DFT results

Q: What does HSE06 hybrid DFT give for N on Si's site next to Zn on Si's site in diamond cubic Si [Fd-3m] (charge 0, spin 1/2, about Cs symmetry, nucleus: Si with 4 Si at 2.36 to 2.38 Å, 3.86 Å from the atom with the most spin, mean of 2 alike) (remark: the isotropic part lacks core polarization)?
A: The isotropic ²⁹Si hyperfine coupling a is -12.0 MHz and the axial ²⁹Si hyperfine coupling b (A∥ = a + 2b) is -4.62 MHz.

Q: What does optB88-vdW//r2SCAN+rVV10 give for the reaction [C6H6N]* + RuCp2 → C5H5* + [C6H6N]Ru(C5H5) (RuCp2 = bis(cyclopentadienyl)ruthenium) at a full inhibitor layer of aniline (bound by aniline → C6H6N* + ½ H2; 4.5 per nm²), less one molecule per cell, on bare TiN(100) (1.78 nm² cell) (remark: not checked against measurements; from a constrained structure, not a true saddle)?
A: The transition-state energy (relative to the separated reactants) is 3.57 eV and the activation barrier (from the adsorbed state) is 5.08 eV.

Task: estimate the transition-state theory on r2SCAN+rVV10 result for H2O adsorbed on a full inhibitor layer of acetic acid (bound by AcOH + OH* → C2H3O2* + H2O; 3.9 per nm²) on amorphous Ta₂O₅ with 4.7×10¹⁴ OH/cm² (1.27 nm² cell) (remark: this method missed its lab check on layers' densities and losses; includes a rearrangement of the surface; one patch of a glass that a learned potential made; the reference surface relaxed to a lower form; the slab has a lower form).
Answer: Arrhenius activation energy of molecular desorption (250 °C) 1.03 eV, log10 of the prefactor of molecular desorption in s⁻¹ (250 °C) 17.3, log10 of the rate constant of molecular desorption in s⁻¹ (150 °C) 5.0, log10 of the rate constant of molecular desorption in s⁻¹ (250 °C) 7.4, log10 of the rate constant of molecular desorption in s⁻¹ (350 °C) 9.0 and log10 of the rate constant of molecular desorption in s⁻¹ (450 °C) 10.1

Task: estimate the ωB97X-D3(BJ) result for gaseous Al(hfac) (name: (hexafluoroacetylacetonato)aluminium).
Answer: zero-point energy 1.849 eV

Q: What does LAK + Landauer transport give for the bcc Mo(110) / 4 atomic planes of bcc Ta(110) / fcc Cu(111) junction (listed from the bottom up, matched at 7:7:9 surface cells, strained by up to 3.9%, each crystal's close-packed rows turned from the last one's by 0° then 6°) (remark: the same calculation in r2SCAN missed its lab check on sharp joins of pure metals; an idealized interface)?
A: The specific resistance is 2.18 fΩ m², the mean electron reflection probability (incident from the lower Mo) is 70.5 %, the mean electron reflection probability (incident from the upper Cu) is 70.9 % and the Landauer conductance per area is 0.3243 ×10¹⁵ S/m².

Q: What does TASK on r2SCAN geometries give for β-phase Ga₂O₃ (C2/m) at a doping level of 1.6×10²¹ cm⁻³ (F substituting for 2.78% of the O atoms) (periodic array of neutral dopants, site beside 3 Ga (1 of them tetrahedral), at the undoped r2SCAN lattice, site symmetry m, no spin-orbit coupling) (remark: the same calculation in HSE06 missed its lab check; another form is close in energy, and other methods may prefer it)?
A: The optical effective mass along a (undoped host with as many electrons in rigid bands) is 0.517 m_e, the optical effective mass along b (undoped host with as many electrons in rigid bands) is 0.482 m_e and the optical effective mass normal to a and b (undoped host with as many electrons in rigid bands) is 0.480 m_e.

Q: What does r2SCAN+rVV10//rev-vdW-DF2 give for AlH₂F on the Al/Ni-terminated (110) surface of NiAl (remark: the same calculation in rev-vdW-DF2 missed its lab check on binding energies)?
A: The harmonic free energy of adsorption at 10 Pa (200 °C) is -1.11 eV, the harmonic free energy of adsorption at 10 Pa (300 °C) is -0.85 eV and the harmonic free energy of adsorption at 10 Pa (400 °C) is -0.60 eV.

Q: What does CCSD(T)//PBE0-D3(BJ) give for the gas-phase reaction Hf(NMe2)3(NEt2) → Hf(NHEt)(NMe2)3 + C2H4 (remark: not checked against measurements)?
A: The activation enthalpy at 298 K (one step) is 273.8 kJ/mol.

Q: What does rev-vdW-DF2//r2SCAN+rVV10 give for the reaction O-H* + HfCp(NMe2)3 → O-Hf(C5H5)(NMe2)2* + HNMe2 (HfCp(NMe2)3 = (cyclopentadienyl)tris(dimethylamido)hafnium) at a full inhibitor layer of butylamine (bound by BuNH2 + OH* → C4H10N* + H2O; 4.2 per nm²) on amorphous HfO2 with 6.7 OH per nm² (1.19 nm² cell) (remark: not checked against measurements; a spectator ligand has slipped on or left its metal; a surface atom is drawn up, over an unknown barrier; one patch of a glass that a learned potential made)?
A: The reaction energy (from the separated reactants to the adsorbed products) is 2.32 eV.

Task: estimate the a collision-limit estimate on ωB97M-V//PBE0-D3(BJ) with Lindemann falloff result for the gas-phase reaction Al(N(CH3)2)2I → Al(N(CH3)2)I + N(CH3)2 (remark: not checked against measurements).
Answer: log10 of an upper bound on the rate constant in s⁻¹ (300 °C, in 100 Pa of N2) -14.7

Q: What does ωB97M-V//ωB97X-D3(BJ) give for the gas-phase dissociation SnMe2⁺ → SnMe⁺ + CH3 (remark: not checked against measurements)?
A: The dissociation energy at 0 K is 1.43 eV.

Task: estimate the rev-vdW-DF2 result for an ordered monolayer of the sulfonic acid C18H38O3S (R-SO3H → RSO3* + H*, R = octadecyl, H* on a surface anion) on clean Cu₂O(111) surface (remark: not checked against measurements; a non-stoichiometric surface may be more stable; a small difference, which magnifies errors; at one density or more, not every molecule is bonded to the surface; at one density or more, protons moved, so the layer isn't quite the equation's product; at one density or more, includes a rearrangement of the surface).
Answer: reaction energy per added molecule (on going from 3.23 to 4.84 per nm², negative if favourable) -2.1 eV